Q: What does r²SCAN+U give for KLi2FeF6 in I4mm?
A: The volume per atom is 13.1 Å^3/atom.

Q: What does GGA-PBE give for MgAu in Fd-3m?
A: The formation energy from the elements is -0.43 eV atom⁻¹.

Q: What does r2SCAN meta-GGA give for La₃Pt₄In₄ in Pbam, no. 55?
A: The net magnetization is 0.00 μB/atom.

Task: estimate the r2SCAN meta-GGA result for Ba₂AgNiO₄ in Cmmm, no. 65.
Answer: calculated density 6.50 g/cm3, energy above the lowest-energy combination of other phases 123 meV atom⁻¹ and cohesive energy 4.66 eV atom⁻¹

Task: estimate the r²SCAN+U result for Cs₃Fe₂O₅ in C2, no. 5.
Answer: volume per atom 20.4 Å^3/atom

Q: What does r²SCAN+rVV10 give for K₃Rh₆Ge₂Sb₄ in I4/mmm, no. 139?
A: The volume per atom is 23.4 Å^3/atom.

Task: estimate the GGA-PBE result for CsCr5Te2Se6 in C2/m.
Answer: largest site-resolved magnetic moment 2.86 μB, net magnetization 0.52 T and energy of the lowest non-ferromagnetic order relative to the ferromagnetic state 0.0 meV per magnetic atom

Q: What does r²SCAN+rVV10 give for talc (Mg₃Si₄O₁₀(OH)₂) in P1̄, no. 2?
A: The area-normalized exfoliation energy is 15.6 meV Å⁻², the single-layer E_vac − E_VBM (E_vac − EF for a metal) is 8.47 eV, the isolated-layer net areal moment density m/A is 0 μB per nm², the calculated monolayer Eg,dir − Eg is 0.00 eV and the calculated bulk-to-monolayer band-gap widening is 0.20 eV.

Q: What does r²SCAN+rVV10 give for As₂S₃ in P6₃cm, no. 185?
A: The calculated density is 3.20 g/cm3, the energy above the lowest-energy combination of other phases is 26 meV atom⁻¹ and the cohesive energy is 3.20 eV atom⁻¹.
In the lab, As2S3 (orpiment, P21/c) shows a density of 3.48 g/cm³. In the lab, As2S3 (phase not stated) shows a cohesive energy of 3.32 eV per atom (heats of formation).

Q: What does r2SCAN meta-GGA give for NaMn₂SbSe in P4mm, no. 99?
A: The formation energy from the elements is -0.68 eV atom⁻¹.

Q: What does HSE06 hybrid DFT give for TlAu3Se2 in P-3m1?
A: The calculated band gap is 1.20 eV.

Q: What does r2SCAN meta-GGA give for VReO₆ in P1, no. 1?
A: The formation energy from the elements is -1.98 eV atom⁻¹.

Task: estimate the r2SCAN meta-GGA result for ordered Rb₀.₅Na₀.₅O in Pmmn, no. 59.
Answer: net magnetization 0.00 μB/atom

Q: What does HSE06 hybrid DFT give for magnesite (MgCO3) in R-3c?
A: The formation energy from the elements is -2.12 eV atom⁻¹.
When it is measured, the formation enthalpy is -1095.8 kJ/mol (298 K).

Task: estimate the G0W0 with spin-orbit coupling result for LaOSe in Cmce, no. 64.
Answer: calculated band gap 1.71 eV

Q: What does r2SCAN meta-GGA give for TlTiF₆ in R3̄, no. 148?
A: The calculated density is 4.99 g/cm3 and the cohesive energy is 4.47 eV atom⁻¹.

Task: estimate the GGA-PBE result for LiAl₂B₂ in P3m1, no. 156.
Answer: volume per atom 12.1 Å^3/atom

Task: estimate the r2SCAN meta-GGA result for Cr₂SbAsO₆ in Pmc2₁, no. 26.
Answer: formation energy from the elements -1.69 eV atom⁻¹

Q: What does r²SCAN+rVV10 give for TiNiP in Pnma, no. 62 (remark: metallic, and in good metals electrons carry most of the heat)?
A: The Debye-averaged speed of sound is 4.65 km/s, the longitudinal sound velocity along the fastest direction is 7.85 km/s, the minimum sound velocity over all directions is 3.86 km/s, the acoustic impedance Z (polycrystal) is 47.0 MRayl and the κ_min (Cahill, 300 K) is 1.31 W/m·K.

Q: What does HSE06 hybrid DFT give for Th₃Zr₂Pt₅Sn₅ in P3m1, no. 156?
A: The calculated minimum direct band gap is 0.49 eV.

Q: What does vdW-DF3-opt2 give for Hg₂PdI₆ in P1̄, no. 2?
A: The volume per atom is 36.6 Å^3/atom.

Q: What does r²SCAN+U give for Mo₇O(P₂O₇)₆ in P1, no. 1?
A: The formation energy from the elements is -2.31 eV atom⁻¹.

Q: What does GGA-PBE give for Tm₃GaN in Pm3̄m, no. 221?
A: The formation energy from the elements is -1.00 eV atom⁻¹.

Q: What does r2SCAN meta-GGA give for Fe6IrGe in R-3m?
A: The largest site-resolved magnetic moment is 2.96 μB, the net magnetization is 1.96 T, the absolute DOS spin polarization at EF is 17 % and the energy of the lowest non-ferromagnetic order relative to the ferromagnetic state is 189 meV per magnetic atom.